Simulation summary

Q: What does LDA give for gadolinium- and titanium-doped Pca2_1 Hf0.5Zr0.5O2 with the two dopants on 6.25% and 3.12% of the cation sites respectively and 1.56% of the O sites vacant for charge compensation (stress-free, one quasi-random Zr15Hf14Gd2TiO63 cell, uniform polarization reversal with the polar and spacer layers swapping roles) (remark: not checked against measurements)?
A: The polarization reversal barrier is 26.4 meV per formula unit, the energy of the switched state referenced to the as-built state, dopants staying on the same sites is 10.2 meV per formula unit and the half of the polarisation reversal 2P_s along the c-axis is 50.2 μC/cm2.

Task: estimate the LDA result for wurtzite-structure AlN containing 4.17 at.% lithium and 8.33 at.% titanium relative to total cations (stress-free, one quasi-random Al42Ti4Li2N48 cell, uniform polarization reversal through the layered hexagonal structure) (remark: not checked against measurements).
Answer: polarization reversal barrier 117.2 meV per formula unit, energy of the switched state referenced to the as-built state, dopants staying on the same sites -5.1 meV per formula unit and half of the polarisation reversal 2P_s along the c-axis 131.8 μC/cm2

Task: estimate the HSE06 on r2SCAN+rVV10 geometries result for wurtzite-structure AlN containing 25 at.% calcium and 25 at.% silicon relative to total cations (stress-free, one quasi-random Al24Ca12Si12N48 cell, uniform polarization reversal through the layered hexagonal structure) (remark: not checked against measurements).
Answer: polarization reversal barrier 318.5 meV per formula unit

Task: estimate the r2SCAN+rVV10 result for wurtzite GaN containing 16.7 at.% lanthanum relative to total cations ((0001) film at -1% biaxial strain, one quasi-random Ga40La8N48 cell, uniform polarization reversal through the layered hexagonal structure) (remark: not checked against measurements).
Answer: polarization reversal barrier 467.2 meV per formula unit, energy of the switched state referenced to the as-built state, dopants staying on the same sites 11.1 meV per formula unit and half of the polarisation reversal 2P_s along the c-axis 124.6 μC/cm2

Q: What does r2SCAN+rVV10 give for o-HfO2 (Pca2₁, polar) ((001) film at +2% biaxial strain, uniform polarization reversal with the polar and spacer layers swapping roles) (remark: not checked against measurements; the path passes a structure below both polar states)?
A: The polarization reversal barrier is 32.1 meV per formula unit.

Q: What does GGA-PBEsol give for Pca2₁ ZrO2 with 9.38% Mg on cation sites, compensated by vacancies on 4.69% of O sites (stress-free, one quasi-random Zr29Mg3O61 cell, uniform polarization reversal through the tetragonal structure) (remark: not checked against measurements; a more distorted form of the stress-free polar phase is lower; probably an upper bound)?
A: The polarization reversal barrier is 17.4 meV per formula unit.

Q: What does HSE06 on r2SCAN+rVV10 geometries give for Pca2₁ Hf0.5Zr0.5O2 with 6.25% Sc on cation sites, compensated by vacancies on 1.56% of O sites ((111) film at -2% biaxial strain, one quasi-random Hf15Zr15Sc2O63 cell, lowest unconstrained path found for polarization reversal in 32 formula units) (remark: not checked against measurements)?
A: The polarization reversal barrier is 20.1 meV per formula unit.

Task: estimate the r2SCAN+rVV10 result for wurtzite GaN with Sc on 50% of the cation sites ((0001) film at +3% biaxial strain, one quasi-random Ga24Sc24N48 cell, uniform polarization reversal through the layered hexagonal structure) (remark: not checked against measurements).
Answer: polarization reversal barrier 60.4 meV per formula unit and energy of the switched state referenced to the as-built state, dopants staying on the same sites 2.1 meV per formula unit